| Compound | Symmetry | System | Theory | Remark | Result |
|---|---|---|---|---|---|
| MeSH adsorbed on Si(111), with one H on each top Si atom | - | coverage 0.87 per nm², intact | HSE06-D3//r2SCAN+rVV10 | not checked against measurements | electronic adsorption energy ΔE_ads, exothermic negative -0.28 eV |
| wurtzite CdSe (P63mc) with Ga on 6.25% of the Cd sites (1.1×10²¹ cm⁻³) | - | periodic array of neutral dopants, at the undoped r2SCAN+rVV10 lattice, no spin-orbit coupling | HSE06 on r2SCAN geometries | this method missed its lab check | computed bandgap shift upon doping, measured between the host-like band edges -0.375 eV |
| clean Cu(111) | - | O atom (bonded to C and Al) of intact adsorbed Al(OMe)3, coverage 1.14 per nm² | r2SCAN on r2SCAN+rVV10 geometries | - | initial-state Bader charge of O (no core hole) -1.38 e; QTAIM charge of O in the presence of the core hole, including the hole's charge -0.79 e; Bader electrons gained by the adsorbate upon core-hole creation (overestimates the charge transfer) 0.47 |
| amorphous 5:1:3 indium-gallium-zinc oxide | - | O atom (bonded to 3 In and 1 Zn; 3.70 Å from the defect) at interstitial H (charge +1; as a hydroxyl; nearest metals In at 2.5 Å, In at 2.6 Å, Zn at 2.6 Å, In at 2.7 Å and Zn at 2.7 Å) | r²SCAN | such values missed their lab check; a learned potential made the glass | ¹⁷O C_Q 1.84 MHz; EFG tensor asymmetry 0.70 |
| the reaction SiCl2* → SiCl* + Cl* on Rh(100) | - | - | r2SCAN+rVV10//rev-vdW-DF2 | not checked against measurements | Δ_rE for separately adsorbed species -1.54 eV |
| the aqueous cleavage of the Si-N bond of Si(NHSiH3)2(OH)-NHSiH3 (a cluster model of silicon nitride) by HF with HCl | - | 3 further explicit waters, etchant at 1 mol/L, its parts already together, associative path | ωB97M-V/C-PCM//B3LYP-D4 | this method missed its lab check | free energy of intermediate 2 (an adduct) with respect to the isolated reactants at 25 °C -7.7 kJ mol⁻¹; G_rel of the 3rd intermediate (adduct, T = 25 °C, zero at isolated reactants) -45.8 kJ mol⁻¹ |
| adsorbate-free cubic-phase TaN(100) with structural distortion | - | Sn atom (bonded to 4 N, and to N of the surface) of intact adsorbed Sn(NMe2)4, coverage 0.65 per nm² | r2SCAN+rVV10 | the thin slab distorts; the surface is metastable, as it has a lower form; at best metastable, as a reacted form is lower | shortest Sn–N bond length 2.07 Å; longest Sn–N bond length 2.21 Å; r(Sn_ads–N_surf) 2.27 Å; z coordinate relative to the highest non-hydrogen atom of the slab without adsorbate 2.5 Å |
| β-Si₃N₄(0001) terminated with 6.0 NH₂ and 6.0 NH groups per nm² | - | reaction N-H* + Si2H6 → N-SiH2(SiH3)* + H2 (first ligand exchange), 1.50 nm² cell | transition-state theory on HSE06-D3(BJ)//r2SCAN+rVV10 with a CCSD(T) cluster correction | r2SCAN+rVV10 missed its lab check on barriers | decadic logarithm of the unimolecular rate constant (s⁻¹) for reaction of the adsorbed complex at 300 °C -1.1; decadic logarithm of the unimolecular rate constant (s⁻¹) for reaction of the adsorbed complex at 400 °C 0.8 |
| wurtzite ZnO | P63mc | S on O's site next to a vacancy of Zn, charge +1, spin 1/2, about C1 symmetry, nucleus: Zn with 4 O at 1.94 to 1.98 Å, 3.57 Å from the atom with the most spin | r2SCAN on HSE06 geometries | the sign means little, as η is near 1 | zinc-67 nuclear quadrupole coupling constant (NQCC) -4.04 MHz |
| the reactant complex of the gas-phase protolysis W(NH2)3F3 + NH3 → W(NH2)4F2 + HF | - | singlet | ωB97X-D3(BJ) | - | ΔS(298 K, 1 bar) relative to separated reactants -142.8 J/(mol K); Hirshfeld charge of the first reactant fragment -0.24 e |
| gas-phase dissociation Ti(tBu)(OMe)3 → Ti(tBu)(OMe)2 + OCH3 | - | - | ωB97M-V//ωB97X-D3(BJ) | not checked against measurements | bond dissociation energy at 0 K 4.34 eV |
| 2H-aluminum nitride | - | Ir replacing Al (IrAl), charge -2, spin 1, about C3v symmetry, nucleus: Al with 4 N at 1.87 to 1.90 Å, 5.16 Å from the atom with the most spin, mean of 6 alike | r2SCAN on HSE06 geometries | the isotropic part lacks core polarization | ²⁷Al isotropic hyperfine coupling constant 1.80 MHz; b(²⁷Al) = (A_∥ − A_iso)/2 0.26 MHz |